Computed values

Within r2SCANh, Cr4Ti5GeO18 (P1, no. 1) is found to have a calculated smallest valence-to-conduction band separation at the same k-point of 2.84 eV, a calculated Eg (with SOC) of 2.75 eV, a crystal density of 4.76 g/cm3 and an energy relative to the most stable decomposition products of 29 meV atom⁻¹.

Within hybrid DFT (HSE06), ordered In1.5Ga0.5O3 (R-3, no. 148) is found to have a calculated smallest valence-to-conduction band separation at the same k-point of 3.12 eV, a calculated Eg (with SOC) of 3.03 eV, a crystal density of 6.97 g/cm3 and an energy relative to the most stable decomposition products of 26 meV atom⁻¹.